First-principles data

When IrPt₂PdSi₄ [Pm, No. 6] (-2.4% strain along the [001] axis, no transverse cell relaxation) is calculated with r2SCAN+rVV10, the electronic density of states near the Fermi level (within about 0.2 eV) is 0.210 states/eV per atom.
When La₃Ga₄ [Immm, No. 71] is calculated with r2SCAN+rVV10+SOC, the electronic density of states near the Fermi level (within about 0.2 eV) is 0.580 states/eV per atom.
We ran r2SCAN on Ir2PbGa2 [P63/mmc] and found that its electronic density of states near the Fermi level (within about 0.2 eV) is 0.365 states/eV per atom, its Voigt–Reuss–Hill shear modulus is 37.49 GPa, its E_VRH is 102.7 GPa, its elastic modulus C11 is 154.4 GPa, its elastic modulus C12 is 110.2 GPa and its elastic modulus C13 is 115.6 GPa.
We ran PBEsol on Pd₆Cd [R-3, No. 148] (same cell size and shape as Pd₆In) and found that its electronic density of states near the Fermi level (within about 0.2 eV) is 1.049 states/eV per atom.
When CoAu3 [Pm-3m] is calculated with r2SCAN+rVV10 (remark: not the ground state), the electronic density of states near the Fermi level (within about 0.2 eV) is 0.333 states/eV per atom, the mean Fermi speed is 7.717 10⁵ m/s and the largest local spin magnetic moment μ_spin is 2.031 μ_B.
We ran AM05 on PuRu [Pm-3m, No. 221] (remark: doubtful) and found that its electronic density of states near the Fermi level (within about 0.2 eV) is 2.480 states/eV per atom, its mean Fermi speed is 1.650 10⁵ m/s, its spin polarization near the Fermi level is 79.84 % and its largest local spin magnetic moment μ_spin is 4.698 μ_B.
When Ni₃Pt₂Ga [Cmmm, No. 65] (same cell size and shape as Ni₃Cu₂Ga) is calculated with LDA, the electronic density of states near the Fermi level (within about 0.2 eV) is 0.903 states/eV per atom.
We ran mBEEF on Sc4CoPd2Zn [R-3m] and found that its electronic density of states near the Fermi level (within about 0.2 eV) is 0.575 states/eV per atom.